First-principles data

compound & symmetry & theory & interband part of Im ε(ω) at a photon energy of 0.5 eV & interband part of Im ε(ω) at a photon energy of 0.75 eV & interband part of Im ε(ω) at a photon energy of 1 eV & interband part of Im ε(ω) at a photon energy of 1.25 eV & interband part of Im ε(ω) at a photon energy of 1.5 eV & interband part of Im ε(ω) at a photon energy of 2 eV \\
\hline
Zr2Zn2Sn & Cmmm & r2SCAN & 24 & 32 & 39 & 32 & 28 & 21 \\